First-principles data

the aqueous cleavage of the Si-O bond of Si(OH)F2-OSiH3 (a cluster model of SiO2) by acid hydrolysis with H3O⁺, 6 further explicit waters, etchant at 1 mol/L, associative path
functional: ωB97M-V/C-PCM//B3LYP-D4
remark: this method missed its lab check; probably too high, as the hydronium must stay beside the bond
Gibbs energy of the third intermediate relative to the separated reactants (adduct, 25 °C): 66.7 kJ/mol
Gibbs energy of the product complex relative to the separated reactants (25 °C): 46.0 kJ/mol

NH2-functionalized α-cristobalite SiO2(101) (4.9 groups/nm²), surface N atom (bonded to 3 H and Si; donating an H bond to Cl, donating an H bond to N; level with the adsorbate-free surface's top heavy atom) beside reacted HCl (split into Cl (with no bond to the surface) and H (on N)), coverage 0.61 × 10¹⁴ cm⁻²
functional: r²SCAN on r²SCAN+rVV10 geometries
remark: one of several forms of this termination; the surface is metastable, as it has a lower form; other products may be lower
Bader charge of N (ground state): -1.53 e
Bader charge of N (with the core hole, counting its charge): -1.42 e